Simulation summary

When NaCu2AuCl8 (P2/m) is calculated with r2SCAN+rVV10, the mean atomic volume is 23 Å³/atom.

When MnFePt4Ga2 (P4/mmm) is calculated with DFT-r2SCAN, the shortest Fe–Pt bond length is 2.70 angstrom, the shortest Pt–Ga bond length is 2.70 angstrom and the shortest Mn–Pt bond length is 2.71 angstrom.

We ran DFT-r2SCAN on BaRh(BO3)2 (R-3) and found that its B/G ratio is 2.88, its longitudinal sound velocity vL is 5.88 km s⁻¹, its shear wave velocity is 2.86 km s⁻¹, its mean sound velocity vm is 3.22 km s⁻¹, its Debye temperature θD is 414 K and its minimum lattice thermal conductivity is 1.2 W/m-K.

We ran DFT-r2SCAN on NaAm3TaO6 (R-3c) and found that its main component Vzz of the EFG tensor at Na is -1.22 ×10²¹ V/m², its ηQ(Na) is 0.02, its magnitude of the Na quadrupole coupling constant is 3.06 MHz, its max. NQR freq. (Na) is 1.53 MHz, its main component Vzz of the EFG tensor at Ta is 1.22 ×10²¹ V/m² and its ηQ(Ta) is 0.82.

When Al4SnSe7 (Pmn21) is calculated with r2SCAN+rVV10, the 3p orbital population per Al atom (occupied states) is 1.7, the 5s orbital population per Sn atom (occupied states) is 1.9, the occupied Sn 5s band center relative to the valence band maximum is -5.29 eV, the 5p orbital population per Sn atom (occupied states) is 1.6, the 4p orbital population per Se atom (occupied states) is 4.6 and the occupied Se 4p band center relative to the valence band maximum is -2.33 eV.

We ran DFT-r2SCAN on MgMnAu4 (P4/mmm) and found that its modulus of rigidity (G) is 26.6 GPa, its Young's modulus (Y) is 74.3 GPa, its ν is 0.40, its density is 14 g/cm^3, its bulk modulus is 116 GPa and its Ranganathan–Ostoja-Starzewski anisotropy index is 11.

When AgIn2Se4 (P-42m) is calculated with r2SCAN+rVV10, the shortest In–Se bond length is 2.59 angstrom and the shortest Ag–Se bond length is 2.61 angstrom.

We ran DFT-r2SCAN on TiFe2Pt9 (P4/mmm) and found that its modulus of rigidity (G) is 103 GPa, its Young's modulus (Y) is 271 GPa, its ν is 0.32, its density is 17.9 g/cm^3, its bulk modulus is 252 GPa and its Ranganathan–Ostoja-Starzewski anisotropy index is 0.27.

When Nb2RhAu (P4/mmm) is calculated with DFT-r2SCAN, the ρλ along the worst axis is 9.19 ×10⁻¹⁶ Ω m².

When AlHf4N2S (P-6m2) is calculated with DFT-r2SCAN, the formation enthalpy is -1.4 eV per atom.

We ran DFT-r2SCAN on Cu4Au3In (Pmma) and found that its mean imaginary part of the interband dielectric function from 800 to 2500 nm is 34.

We ran DFT-r2SCAN on YPt2Ag (P4/mmm) and found that its 4d orbital population per Y atom (occupied states) is 2.1, its Y 4d-band center vs. EF (occupied states) is -3.87 eV, its 5d orbital population per Pt atom (occupied states) is 9.1, its Pt 5d-band center vs. EF (occupied states) is -3.48 eV, its 4d orbital population per Ag atom (occupied states) is 9.7 and its Ag 4d-band center vs. EF (occupied states) is -5.51 eV.